Computed values

crystal	space group	system	functional	remark	result
Hg₂P₂Ra	P-3m1	-	r2SCAN	-	a-axis length 4.469 Å; c-axis length 7.806 Å; ρ 8.475 g/cm³; nearest-neighbor distance averaged over all atoms 2.790 Å
vacancy-ordered double perovskite Cl₆Cs₂Pt	-	+1.6% uniaxial strain along [110]	PBEsol	doubtful	directionally averaged hole effective mass (harmonic mean) 3.238 m_e
O1-NiO2	P-3m1	+2.25% shear strain between [11-20] and [1-100]	r2SCAN+rVV10	doubtful	conduction-band effective mass 0.76 m_e
CoGaLuO₄	Cm	at 6 GPa	HSE06	-	magnetic moment 0.0 μB/atom
Ag₆Au₂Mn	P-1	-	PBEsol	-	maximum first-shell Au–neighbour separation r_max 2.946 Å
Co₂Ge₃Pt₅Si	P3m1	-	MACE-MPA-0 (machine-learned potential)	-	volume 15 Å3/atom
FeZn₇	Fm-3m	-	PBEsol	-	electronic density of states near the Fermi level (within about 0.2 eV) 0.336 states/eV per atom; near-EF spin polarization -26.13 %; highest spin magnetic moment among all atomic sites 1.976 μ_B
C₇H₃F₂N	P2₁/m	at 3 GPa	mBJ	-	calculated VBM–CBM gap 3.5 eV